DFT results

Ca2Bi2Se5 (P-3m1), H(i)
functional: DD-RSH-CAM
(1+/1-) thermodynamic transition level above the valence band edge: 1.22 eV
(1+/1-) thermodynamic transition level below the conduction band edge: 0.30 eV

cubic In2O3, C(O)–W(In) complex
functional: r2SCAN meta-GGA
remark: C_O–W_In(+6) has rearranged away from the named sites; the host may rearrange around C_O–W_In(+6); C_O–W_In(+6) may not be converged; C_O–W_In(+5) has rearranged away from the named sites; the host may rearrange around C_O–W_In(+5); C_O–W_In(+5) may not be converged; a level of C_O–W_In may be missing
(6+/5+) thermodynamic transition level above the valence band edge: 0.30 eV

BaSr2AlO4F (I4/mcm), interstitial H
functional: r2SCAN with HSE06 band edges
(1+/1-) thermodynamic transition level above the valence band edge: 4.07 eV
(1+/1-) thermodynamic transition level below the conduction band edge: 2.04 eV

Dy3CuGeSe7 (P63), Sb on Ge's site
functional: HSE06 hybrid DFT
remark: 4f levels left out
(1+/0) thermodynamic transition level above the valence band edge: 1.23 eV
(1+/0) thermodynamic transition level below the conduction band edge: 0.81 eV
(0/1-) thermodynamic transition level above the valence band edge: 1.36 eV
(0/1-) thermodynamic transition level below the conduction band edge: 0.67 eV